DFT results

Task: estimate the HSEsol result for K2Li2Se4Ti (I-42m).
Answer: calculated bandgap energy 3.25 eV

Task: estimate the r2SCAN+U result for Li3O5V2 (P-1).
Answer: density 3.91 g/cm³ and signed distance to the hull of all other phases (positive above) 33 meV atom⁻¹

Q: What does PBE give for Be2H2Ti (P6/mmm)?
A: The calculated bandgap energy is 0.00 eV.

Task: estimate the an optimally tuned hybrid (PBE-based) result for F6Pb2Sn (Cm).
Answer: tuned fraction of short-range exact exchange 49.3 % and spatial spread of the Wannier orbital on which the hybrid functional is tuned 1.85 Å²

Task: estimate the r2SCAN+U result for Co3MnO4 (I-42m).
Answer: volume per atom 12.2 A^3/atom

Q: What does r2SCAN+rVV10 give for Mg(SO3F)2·2H2O (P-1)?
A: The calculated dE_g/d ln V is -1.20 eV, the pressure coefficient of the energy gap (dE_g/dp) is 80.8 meV per GPa and the calculated volume deformation potential of the minimum direct band gap is -1.22 eV.

Q: What does r2SCAN+U+rVV10 give for Ba2CrO2(CO3) (P-421m)?
A: The magnetization M is 0.00 μB/atom.

Q: What does r²SCAN give for FeTa (Pm-3m)?
A: The maximum atomic magnetic moment μ_max is 1.59 μB, the magnetization is 0.40 T, the absolute spin polarisation at the Fermi level is 67 % and the energy by which FM order is favored over the best competing order is 24 meV per magnetic atom.

Q: What does r²SCAN give for BC4CoN4 (P42/mcm)?
A: The formation energy per atom is 0.13 eV/atom.

Task: estimate the r2SCAN+rVV10 result for Br3CsZn (Pm-3m).
Answer: volume per atom 29.1 A^3/atom

Q: What does r²SCAN give for BiMgSbSr (Pnma)?
A: The formation energy per atom is -0.82 eV/atom.

Task: estimate the r2SCAN+U result for Fe2CrCl6 (Pnnm).
Answer: density 3.19 g/cm³ and signed distance to the hull of all other phases (positive above) 34 meV atom⁻¹